DFT results

According to r2SCAN + T-matrix and Boltzmann transport, the La<sub>C</sub> defect in 4H-carborundum (P6<sub>3</sub>mc) (La_C(h) in 4H, charge state +2, 1 unpaired e⁻, off-center relaxation, phonon scattering by free carriers omitted, N = 1×10^20 cm^-3, T = 300 K, RTA) (remark: this method missed its lab check on dopants that give free carriers; the defect's scattering is probably a little low; leaves out scattering by the defect's spin or reorientation) has a phonon frequency f_50 at 50% of the accumulated κ<sub>ph</sub> of 2.4 THz and a mean free path below which phonons carry 50% of the heat of 390 nm.

At the r2SCAN + T-matrix and Boltzmann transport level, the B<sub>In</sub> defect in bixbyite indium sesquioxide (Ia-3) (C2-symmetric In site, charge +3, 1 unpaired electron, B relaxed off the site, no free-carrier scattering, 1e20 defects/cm³, 300 K, relaxation-time approximation) (remark: this method missed its lab check on dopants that give free carriers; the defect's scattering is probably a little low; leaves out scattering by the defect's spin or reorientation) shows a phonon frequency f_50 at 50% of the accumulated κ<sub>ph</sub> of 1.2 THz and a mean free path below which phonons carry 50% of the heat of 180 nm.